Simulation summary

| compound | space group | case | method | remark | isotropic part of the ¹¹⁵In hyperfine interaction [MHz] | ¹¹⁵In dipolar hyperfine coupling T (A∥ = A_iso + 2T) [MHz] |
|---|---|---|---|---|---|---|
| bixbyite indium oxide | Ia-3, cubic | N interstitial (N_i), charge +1, spin 1, about C1 symmetry, nucleus: In with 6 O at 2.07 to 2.25 Å, 2.94 Å from the atom with the most spin | DD-PBE0 on HSE06 geometries | the isotropic part lacks core polarization | 25.2 | 5.71 |
| IGZO | P2/m, monoclinic | Sn-vacancy pair (SnIn–VIn), Ga and Zn ordered in rows, charge -1, spin 1/2, on the In site with 6 O at a mean 2.19 Å and the In site with 6 O at a mean 2.19 Å, about C1 symmetry, nucleus: In with 6 O at 2.09 to 2.26 Å, 2.23 Å from the atom with the most spin | r2SCAN on HSE06 geometries | the isotropic part lacks core polarization | -81.0 | -2.42 |
| ZB indium phosphide | - | indium–phosphorus divacancy (VIn–VP), charge -1, spin 1/2, about C3v symmetry, nucleus: In with 4 P at 2.55 to 2.58 Å, 4.06 Å from the atom with the most spin, mean of 3 alike | r2SCAN on HSE06 geometries | this charge is never the stable one; the isotropic part lacks core polarization; in a test radical the isotropic part was over 25% off the all-electron value | 48.6 | 3.71 |